{"compound": "TiNb3Te3I5", "space_group": "R3m", "method": "HSE06", "calculated smallest direct gap [eV]": 1.18}
{"compound": "BaLaScZrO6", "space_group": "P21", "method": "HSE06", "calculated smallest direct gap [eV]": 5.48, "calculated energy gap including spin-orbit interaction [eV]": 5.45}
{"compound": "PbCdSiS4", "space_group": "Ama2", "method": "HSE06", "calculated smallest direct gap [eV]": 3.35}
{"compound": "cesium indium telluride CsInTe2", "space_group": "I-42d", "method": "HSE06", "calculated smallest direct gap [eV]": 1.83}
{"compound": "La3MnON4", "space_group": "I4/mcm", "method": "HSE06", "calculated smallest direct gap [eV]": 1.27}
{"compound": "half-Heusler TiNiPb", "space_group": "F-43m", "method": "HSE06", "calculated smallest direct gap [eV]": 1.48}
{"compound": "CaSm2Se4", "space_group": "I-42d", "method": "HSEsol", "remark": "4f levels left out", "calculated smallest direct gap [eV]": 2.39, "calculated energy gap including spin-orbit interaction [eV]": 2.22}
{"compound": "CdGeTe2", "space_group": "Pnma", "method": "HSE06", "calculated smallest direct gap [eV]": 0.27, "calculated energy gap including spin-orbit interaction [eV]": 0.17}
{"compound": "Ba3GaN3HF", "space_group": "Cc", "method": "r2SCAN", "calculated smallest direct gap [eV]": 1.90}
{"compound": "Os3GaAlGe3", "space_group": "P-4", "method": "HSE06", "calculated smallest direct gap [eV]": 1.28}
{"compound": "gold aluminum tin telluride AuAlSnTe4", "space_group": "I-4", "method": "HSE06+D3", "calculated smallest direct gap [eV]": 0.87, "density ρ [g/cm^3]": 6.64}
{"compound": "Cs2HfWB2O9", "space_group": "Pna21", "method": "HSE06", "calculated smallest direct gap [eV]": 5.66}
{"compound": "magnesium manganese selenide MgMnSe2", "space_group": "P-4m2", "method": "HSE06", "calculated smallest direct gap [eV]": 3.46, "calculated energy gap including spin-orbit interaction [eV]": 3.40}
{"compound": "lutetium scandium gold antimonide LuSc5Au6Sb8", "space_group": "I-4", "method": "HSE06", "calculated smallest direct gap [eV]": 1.08}
{"compound": "calcium cadmium antimonide Ca2CdSb2", "space_group": "Pnma", "method": "HSE06+D3", "calculated smallest direct gap [eV]": 0.57, "calculated energy gap including spin-orbit interaction [eV]": 0.42, "density ρ [g/cm^3]": 5.25, "decomposition energy (negative if stable) [meV/atom]": -27}
{"compound": "Be3CrN4", "space_group": "P-43m", "method": "HSE06", "calculated smallest direct gap [eV]": 3.06}